Computed values

crystal & system & method & remark & shift of the vacuum level from the unmodified surface, relative to the potential deep in the slab [eV] \\
\hline
4H-SiC(000-1) with one H per top C atom, after an uptake of 6.1 HCl nm⁻² & simulation cell with a 0.98 nm² cross-section parallel to the surface & HSE06//r2SCAN+rVV10 & a rebuilt layer, which a real surface needn't reach; on the hexagonally stacked one of this polytype's two terraces; r2SCAN+rVV10 missed its lab check on level shifts & 1.49 \\
initially clean α-Al2O3(1-102) surface with 1.6 O atoms per nm² each replaced by 2 Cl & simulation cell with a 1.22 nm² cross-section parallel to the surface & HSE06//r2SCAN+rVV10 & a rebuilt layer, which a real surface needn't reach & 1.03 \\
initially bare GaN(10-10), after replacing 2 N by 3 O at 3.0 places per nm² & simulation cell with a 0.99 nm² cross-section parallel to the surface & r2SCAN+rVV10 & - & 1.43 \\
hydroxylated tetragonal SrTiO3(001) surface with SrO termination in reconstructed form, carrying OH that bridge two Sr and lattice OH, after 6.6 HCl per nm² have adsorbed & simulation cell with a 1.21 nm² cross-section parallel to the surface & rev-vdW-DF2//r2SCAN+rVV10 & a rebuilt layer, which a real surface needn't reach & 2.03 \\
a rearranged form of fluorinated β-Ga2O3(010), with terminal F and bridging F, after replacing 2.2 O per nm² by 2 F each & 1.37 nm² cell & RPBE//r2SCAN+rVV10 & a rebuilt layer, which a real surface needn't reach & -0.16 \\
fluorinated rutile GeO2(110), with 5.6 terminal F and 5.6 bridging F per nm², after adsorbing 0.9 HF per nm² & 1.07 nm² cell & HSE06//r2SCAN+rVV10 & sensitive to the slab's thickness & 0.22 \\
Cl-substituted a-InGaZnO4 (initially bare, 6.0 O nm⁻² replaced, 2 Cl for each) & simulation cell with a 1.16 nm² cross-section parallel to the surface & HSE06//r2SCAN+rVV10 & a rebuilt layer, which a real surface needn't reach; one patch of a glass that a learned potential made & 1.47 \\